Calculated properties

According to PBEsol ΔSCF on r²SCAN+rVV10 geometries, a surface N atom (bonded to H and Si, and to O of the adsorbate; 0.1 Å below the adsorbate-free surface's top heavy atom) beside reacted O2 (split into O (on N) and O (on Si)) on amorphous Si3N4 (F: 4.3 nm⁻², NH: 4.3 nm⁻²) (surface coverage 0.86 nm⁻²) (remark: its lab check passed, but had no case like this; one small patch, and a learned potential made the glass; the surface is metastable, as it has a lower form; other products may be lower) has a binding energy Eb of the nitrogen 1s level with respect to the vacuum level of the surface without adsorbates (calibrated to one measured line) of 405.13 eV and a N 1s binding energy shift relative to the substrate peak of 2.19 eV.
According to transition-state theory with Eckart tunneling on ωB97M-V//ωB97X-D3(BJ), the protolysis of CpRh(C2H4)2 by HBr in the gas phase, giving Rh(C2H4)2Br and cyclopentadiene (remark: this method missed its lab check on rates) has a log10(k∞/cm³ molecule⁻¹ s⁻¹) at 100 °C of -25.7, a log10(k∞/cm³ molecule⁻¹ s⁻¹) at 200 °C of -23.2, a log10(k∞/cm³ molecule⁻¹ s⁻¹) at 300 °C of -21.5 and a log10(k∞/cm³ molecule⁻¹ s⁻¹) at 400 °C of -20.4.
At the LDA level, La-doped m-ZrO2 (space group P21/c), 6.25 cat.% La, with 1.56% compensating and 3.12% uncompensated vacancies on the O sites (unstressed, disorder represented by a single Zr30La2O61 quasirandom cell) (remark: not checked against measurements) shows a computed band gap (counting any defect levels) of 0.3 eV.
According to r²SCAN+rVV10//rev-vdW-DF2, the reaction SiH2OC(CF3)(CHC(CF3)(O))* → SiHOC(CF3)(CHC(CF3)(O))* + H* on Ir(100) (remark: not checked against measurements) has a reaction energy at infinite separation of the adsorbed species of -1.34 eV.
At the r²SCAN+rVV10 level, barium-doped tetragonal Hf0.5Zr0.5O2 (space group P42/nmc) with Ba on 3.12% of its cation sites and compensating vacancies on 1.56% of its O sites (film constrained in plane to the (111) net of the polar phase, biaxially strained by -2%, own lowest-energy orientation, alloy modeled by one Zr16Hf15BaO63 SQS) (remark: not checked against measurements; the tetragonal cell is distorted, and is tetragonal only on average) shows a computed band gap (counting any defect levels) of 4.5 eV.
According to r²SCAN with half a core hole, an O atom (neighbours Ga at 1.83 Å (which has 5 O), Ga at 1.99 Å (6 O), In at 2.14 Å (5 O), In at 2.36 Å (5 O); 2.85 Å from the defect) at an O vacancy (charge 0; the missing O was bonded to 4 In; nearest metals In at 1.7 Å, In at 2.3 Å, In at 2.6 Å, In at 2.7 Å and Ga at 2.9 Å) in amorphous ternary oxide containing indium and gallium in a mole ratio of 3 to 1 (remark: such values missed their lab check; a learned potential made the glass; it may ionize in a larger cell) has an O K-edge XANES onset shift (same atom, with defect minus without) of -0.65 eV and an O K-edge absorption centroid shift relative to the same atom without the defect of -0.26 eV.
According to ωB97M-V//ωB97X-D3(BJ), the gas-phase protolysis Ta(OH)Br4 + H2O → Ta(OH)2Br3 + HBr (remark: this method missed its lab check on activation energies) has an enthalpy of the singlet transition state relative to the separated reactants at 298 K of -1.6 kJ mol⁻¹.
According to PBEsol, Sc transport along the Σ11 (113)/[1-10] symmetric tilt grain boundary in face-centred cubic Rh (remark: the same calculation in r2SCAN missed its lab check) has an Em of the substitutional Sc–Rh vacancy pair along [1-10] of 1.75 eV and an Em of the substitutional Sc–Rh vacancy pair along [33-2] of 2.55 eV.
At the r2SCAN level, Cl diffusion along the coincidence interface of Cu(001) with TiN(001) (matched at 13:9 surface cells, rotated by 33.7°, TiN strained by 1.5% and 1.5%) (remark: this method missed its lab check; an idealized interface) shows an Em of the substitutional Cl–Cu vacancy pair along [110] of 0.82 eV and an Em of the substitutional Cl–Cu vacancy pair along [-110] of 0.82 eV.
According to r²SCAN ΔSCF on r²SCAN+rVV10 geometries, a C atom (bonded to O and Mo; one of 6 alike) of intact adsorbed Mo(CO)6 on hydroxyl-terminated monoclinic HfO2 (-111) (terminal OH: 2.3 nm⁻², bridging OH: 2.3 nm⁻², H2O: 2.3 nm⁻²) (surface coverage 0.76 nm⁻²) (remark: its lab check passed, but had no case like this; less sure, as electrons probably drifted into a level that the hole pulls down) has a binding energy Eb of the carbon 1s level with respect to the vacuum level of the surface without adsorbates (calibrated to one measured line) of 292.94 eV.
At the RPBE level, the (C_S–C_S) defect complex in tungstenite (WS2) in P63/mmc (2H polytype, at the measured lattice, charge -2, D3h symmetry, local vibrational mode: the 2nd highest of 5, shared by the defect's C and C, 2-fold degenerate) shows a vibrational frequency in the harmonic approximation of 709 cm-1.
According to binary-encounter-Bethe (BEB) theory on Hartree-Fock orbitals with an ωB97M-V threshold, gaseous Zr(NHMe)(NMe2)3 (name: tris(dimethylamido)(methylamido)zirconium) (remark: not checked against measurements) has a maximum total ionisation cross section by electron impact of 32.9 Å² and a peak position of the electron-impact ionization cross section of 76 eV.
According to rev-vdW-DF2, the reaction Ru(cymene)(tmm)* → Ru(cymene)* + tmm* on Ru(0001) precovered with 7.5 O per nm² (1.59 nm² cell, cymene: p-cymene, tmm: trimethylenemethane) (remark: this method missed its lab check on clean surfaces' barriers; any barrier to entering the layer is left out; only an estimate, as no saddle converged) has a transition-state energy relative to the gas-phase reactant of -1.36 eV.
At the transition-state theory on r²SCAN+rVV10 with PBEsol's prefactor level, a single Ag adatom at a B step (with a triangular microfacet) of Pd(111) (remark: this method missed its lab check on barriers; the slab's magnetism may be an artefact) shows an edge-diffusion jump rate per path along the base of the step at 25 °C of 830000 s⁻¹, an edge-diffusion jump rate per path along the base of the step at 100 °C of 1.6e+07 s⁻¹, an edge-diffusion jump rate per path along the base of the step at 250 °C of 4.4e+08 s⁻¹ and an edge-diffusion jump rate per path along the base of the step at 400 °C of 2.8e+09 s⁻¹.
At the ωB97M-V//ωB97X-D3(BJ) level, gaseous NiF(iPr-amd) (name: (N,N'-diisopropylacetamidinato)fluoronickel) (remark: not checked against measurements) shows a vertical ionisation energy (VIE) of 7.87 eV, an adiabatic electron affinity of 1.14 eV and a vertical electron detachment energy of the anion of 1.41 eV.
According to r2SCAN, bromine trapped by the tungsten vacancy in WC in P-6m2 (Br coordinated by 6 C and 2 W) (remark: not checked against measurements; the small cell strains the interstitial, raising its energy) has a binding energy Eb between the vacancy and the Br interstitial (zero-point vibrations omitted, positive if binding is favourable) of 7.73 eV and a ZPE-corrected binding energy of interstitial bromine to the vacancy (positive for attraction) of 7.77 eV.